Relaxed structures from a DFT study of the aqueous cleavage of the Sn-O bond of Sn(OH)F2-OSn(OH)3 (a cluster model of SnO2) by H2O2 (keeping its O-O bond); 3 further explicit waters

They can include metastable forms and fragments. Learned potentials proposed many of the starting structures.

The reactants' complex (2 F, 12 H, 10 O and 2 Sn atoms, singlet), relaxed in B3LYP-D4 in a continuum of water:
26
pbc="F F F"
O 0.978 0.675 -2.053
Sn -0.035 -1.062 -2.258
O -1.742 -1.082 -1.177
O -0.845 -0.72 -4.081
O 0.873 -1.521 -0.344
Sn 0.861 -0.623 1.532
O 0.606 0.507 3.189
F 2.819 -0.917 1.735
F 0.428 -2.371 2.378
O -1.627 2.343 1.783
O -0.332 2.788 2.223
O 1.293 1.204 0.439
O -1.224 -0.275 1.203
O 0.88 -2.742 -2.807
H 0.713 1.338 -2.711
H -2.502 -0.747 -1.68
H -1.391 0.083 -4.08
H 1.425 0.58 3.707
H 0.784 1.974 0.773
H 0.012 1.996 2.743
H -1.492 0.665 1.381
H -2.215 2.573 2.526
H -1.543 -0.537 0.27
H 1.158 1.129 -0.57
H 0.702 -2.933 -3.743
H 1.417 -2.326 -0.379

The products' complex (2 F, 12 H, 10 O and 2 Sn atoms, singlet), relaxed in B3LYP-D4 in a continuum of water:
26
pbc="F F F"
O -0.486 3.945 -0.424
Sn 0.465 2.203 -0.334
O 0.531 1.053 1.338
O 0.769 0.973 -1.9
O -1.571 1.425 -0.576
Sn -0.556 -2.473 -0.041
O -0.633 -3.485 1.691
F 0.735 -3.762 -0.839
F -2.08 -3.384 -0.957
O -1.584 -0.56 1.934
O -1.757 -0.872 0.536
O 1.221 -1.355 0.596
O -0.372 -1.322 -1.863
O 2.3 3.034 -0.207
H 0.149 4.678 -0.361
H 1.133 1.416 2.011
H 1.709 0.934 -2.144
H -0.984 -2.908 2.389
H 1.725 -1.81 1.293
H -1.687 0.487 -0.187
H -0.063 -1.822 -2.636
H -0.849 0.105 1.902
H 0.122 -0.422 -1.858
H 1.03 -0.42 0.931
H 2.99 2.357 -0.118
H -2.259 1.983 -0.176

An intermediate (2 F, 12 H, 10 O and 2 Sn atoms, singlet), relaxed in B3LYP-D4 in a continuum of water:
26
pbc="F F F"
O 1.284 1.198 0.349
Sn 0.439 1.058 -1.497
O 1.186 2.768 -2.27
O 1.262 -0.123 -2.869
O -0.378 -0.785 -0.73
Sn -1.529 -1.244 0.952
O -2.776 0.403 0.373
F -2.615 -1.464 2.597
F -2.712 -2.459 -0.09
O -0.183 -2.667 1.564
O 0.843 -2.878 0.563
O 2.656 -1.031 1.228
O -0.477 0.338 2.028
O -1.516 1.579 -1.494
H 1.74 2.044 0.488
H 0.901 3.542 -1.758
H 1.794 0.405 -3.488
H -3.676 0.147 0.105
H 2.25 -0.205 0.873
H 1.565 -2.245 0.848
H 3.492 -1.132 0.747
H 0.271 -1.518 -0.786
H -0.074 0.035 2.86
H 0.267 0.752 1.469
H -1.648 2.526 -1.665
H -2.366 0.956 -0.398

An intermediate (2 F, 12 H, 10 O and 2 Sn atoms, singlet), relaxed in B3LYP-D4 in a continuum of water:
26
pbc="F F F"
O 0.451 1.824 0.365
Sn 0.254 1.022 -1.521
O 0.42 2.862 -2.339
O 2.514 0.866 -1.313
O 0.221 -0.876 -0.483
Sn -0.769 -1.586 1.225
O -2.46 -0.63 0.388
F -1.918 -2.037 2.792
F -1.199 -3.289 0.292
O 0.931 -2.461 2.003
O 1.558 -1.604 2.986
O 0.553 0.034 -3.255
O -0.274 0.27 2.176
O -1.816 0.871 -1.452
H 0.066 2.713 0.417
H 0.318 2.816 -3.303
H 2.841 0.809 -0.398
H -2.244 0.07 -0.414
H 0.237 -0.881 -3.195
H 1.29 -2.015 3.828
H 2.912 0.118 -1.792
H 0.869 -1.511 -0.83
H 0.034 0.984 1.458
H 0.5 0.08 2.747
H -3.041 -0.191 1.032
H -2.247 1.741 -1.414

An intermediate (2 F, 12 H, 10 O and 2 Sn atoms, singlet), relaxed in B3LYP-D4 in a continuum of water:
26
pbc="F F F"
O -0.238 1.752 -0.841
Sn 0.033 0.18 -2.064
O -0.726 0.861 -3.787
O -1.244 -1.338 -1.834
O 0.712 -0.723 0.079
Sn -0.484 -0.5 2.152
O -1.655 1.025 1.163
F 0.657 -1.997 2.798
F -1.549 -0.313 3.824
O -1.716 -1.899 1.296
O -2.685 -1.319 0.397
O 2.842 0.464 0.776
O 0.925 0.855 2.612
O 1.888 -0.195 -2.649
H -0.577 2.518 -1.335
H -0.134 1.501 -4.214
H -1.779 -1.457 -2.638
H -1.131 1.412 0.373
H 3.569 -0.098 1.088
H -2.204 -1.353 -0.481
H 1.652 -0.331 0.286
H 0.844 -1.68 -0.056
H 2.345 0.744 1.587
H 0.559 1.754 2.619
H 2.494 -0.377 -1.911
H -2.397 0.514 0.759

An intermediate (2 F, 12 H, 10 O and 2 Sn atoms, singlet), relaxed in B3LYP-D4 in a continuum of water:
26
pbc="F F F"
O -2.331 -0.536 1.837
Sn -1.696 -0.95 -0.023
O -0.059 -2.079 0.805
O -2.81 0.416 -0.988
O -0.258 0.944 0.552
Sn 2.109 0.992 0.513
O 1.921 -0.077 -1.228
F 4.081 1.237 0.419
F 1.985 1.936 2.278
O 1.743 2.802 -0.455
O 0.434 2.838 -1.067
O -0.4 -0.876 -1.733
O 2.005 -0.794 1.476
O -2.522 -2.71 -0.512
H -2.078 -1.239 2.457
H 0.238 -2.815 0.242
H -3.541 0.719 -0.426
H 2.252 0.427 -1.989
H 0.58 -0.539 -1.551
H 0.596 2.512 -1.973
H -0.601 1.25 1.414
H -0.758 -0.33 -2.454
H 0.794 -1.56 1.102
H 2.04 -0.684 2.44
H -3.326 -2.578 -1.04
H -0.398 1.694 -0.095

An intermediate (2 F, 12 H, 10 O and 2 Sn atoms, singlet), relaxed in B3LYP-D4 in a continuum of water:
26
pbc="F F F"
O 0.481 2.144 0.481
Sn -0.752 1.413 -0.916
O -2.231 1.283 0.711
O -2.03 2.451 -2.012
O -0.839 -0.643 -0.813
Sn -0.366 -1.98 0.832
O 0.555 -3.06 -0.584
F 0.222 -3.134 2.36
F -2.159 -2.842 0.661
O 1.61 -0.929 0.955
O 1.748 0.21 1.814
O 2.648 -0.25 -1.234
O -1.149 -0.576 2.072
O 0.669 1.191 -2.332
H -0.004 2.629 1.17
H -1.898 0.545 1.352
H -2.829 2.687 -1.51
H 0.823 -3.924 -0.232
H 3.422 0.314 -1.082
H 1.266 0.94 1.318
H -3.13 1.038 0.429
H 2.056 -0.656 0.043
H -0.455 -0.162 2.614
H 1.978 0.327 -1.697
H 0.916 2.033 -2.749
H -0.55 -1.047 -1.652

An intermediate (2 F, 12 H, 10 O and 2 Sn atoms, singlet), relaxed in B3LYP-D4 in a continuum of water:
26
pbc="F F F"
O -0.484 -0.467 -2.904
Sn -0.635 1.075 -1.286
O 0.741 2.168 -2.263
O -1.88 -0.263 -0.377
O 0.93 -0.009 -0.314
Sn 1.265 -0.754 1.637
O 1.519 -2.582 0.796
F 3.17 -0.173 1.576
F 1.406 -1.462 3.506
O -0.915 -1.419 1.603
O -1.062 -2.824 1.308
O -0.697 2.305 0.497
O 0.532 1.021 2.291
O -2.199 1.984 -2.165
H 0.356 -0.476 -3.397
H -0.136 -3.043 1.004
H -2.779 0.084 -0.266
H 1.556 -0.388 -0.953
H -1.389 -0.94 0.788
H 2.069 -3.158 1.351
H -0.307 3.189 0.39
H -0.212 1.846 1.291
H 1.628 2.019 -1.898
H 0.073 0.944 3.144
H -0.648 -1.385 -2.624
H -1.901 2.709 -2.737

A reactant or product on its own (2 F, 2 H, 3 O and 1 Sn atoms, singlet), relaxed in B3LYP-D4 in a continuum of water:
8
pbc="F F F"
O -0.407 -2.246 0.191
O -1.08 -0.981 0.019
Sn 0.26 0.5 0.209
O -0.359 2.342 0.011
F 1.076 0.421 1.971
F 1.785 0.077 -0.927
H -0.306 -2.554 -0.731
H -0.969 2.442 -0.743
